{"compound": "amorphous InGaZnO4 (cooled at 3 K/ps)", "system": "O atom (bonded to 3 In; 2.77 Å from the defect) at an O vacancy holding one H (charge -1; as H on metal; the missing O was bonded to 2 In and 1 Ga; nearest metals Ga at 1.7 Å, In at 1.8 Å, In at 2.2 Å, Ga at 3.3 Å and Zn at 3.5 Å)", "method": "r2SCAN meta-GGA", "remark": "such values missed their lab check; a learned potential made the glass; it may ionize in a larger cell; metals trap two of the electrons, and in HSE06 such forms are almost never as stable as charge +1", "quadrupole coupling C_Q of ¹⁷O [MHz]": 4.57, "field-gradient asymmetry η": 0.50}
{"compound": "a-In–Ga–Zn–O with cation ratio In:Ga:Zn = 4:2:3", "system": "O atom (neighbours Ga at 1.82 Å (which has 4 O), Zn at 2.04 Å (3 O), In at 2.10 Å (5 O); 2.38 Å from the defect) at an O vacancy (charge +2; the missing O was bonded to 2 In, 1 Ga and 1 Zn; nearest metals Zn at 1.8 Å, Ga at 2.5 Å, In at 2.6 Å, In at 2.7 Å and Zn at 3.5 Å)", "method": "LAK on r²SCAN geometries", "remark": "such values missed their lab check; a learned potential made the glass; the structure isn't a minimum in HSE06", "quadrupole coupling C_Q of ¹⁷O [MHz]": 4.13, "field-gradient asymmetry η": 0.19}
{"compound": "a-In–Ga–Zn–O with cation ratio In:Ga:Zn = 3:1:2", "system": "O atom (bonded to 3 In and 1 Zn at 2.00 to 2.33 Å), quenched, defect-free, sample ID 3", "method": "LAK on r²SCAN geometries", "remark": "such values missed their lab check; a learned potential made the glass", "quadrupole coupling C_Q of ¹⁷O [MHz]": -1.98}
{"compound": "a-In–Ga–Zn–O with cation ratio In:Ga:Zn = 5:1:6", "system": "O atom (bonded to 2 In and 2 Zn; 3.15 Å from the defect) at interstitial H (charge -1; as H on metal; nearest metals Zn at 1.9 Å, In at 2.0 Å, In at 2.2 Å, Zn at 3.2 Å and Ga at 3.3 Å)", "method": "LAK on r²SCAN geometries", "remark": "such values missed their lab check; a learned potential made the glass; usually not the lowest form at this charge", "quadrupole coupling C_Q of ¹⁷O [MHz]": -1.96}
{"compound": "a-In–Ga–Zn–O with cation ratio In:Ga:Zn = 2:1:1", "system": "O atom (bonded to 3 In and 1 Ga; 2.81 Å from the defect) at an O vacancy holding one H (charge -1; as H on metal; the missing O was bonded to 2 In and 2 Zn; nearest metals Zn at 1.5 Å, In at 2.1 Å, In at 2.2 Å, Zn at 2.4 Å and In at 3.4 Å)", "method": "LAK on r²SCAN geometries", "remark": "such values missed their lab check; a learned potential made the glass; it may ionize in a larger cell; metals trap two of the electrons, and in HSE06 such forms are almost never as stable as charge +1", "quadrupole coupling C_Q of ¹⁷O [MHz]": -3.51}
{"compound": "amorphous In-Ga oxide (In:Ga = 1:5)", "system": "O atom (bonded to 1 In and 2 Ga; 3.04 Å from the defect) at interstitial H (charge -1; as a hydroxyl; nearest metals Ga at 2.4 Å, Ga at 2.4 Å, In at 2.5 Å, In at 2.6 Å and Ga at 3.0 Å)", "method": "LAK on r²SCAN geometries", "remark": "such values missed their lab check; a learned potential made the glass; metals trap two of the electrons, and in HSE06 such forms are almost never as stable as charge +1", "quadrupole coupling C_Q of ¹⁷O [MHz]": 5.64}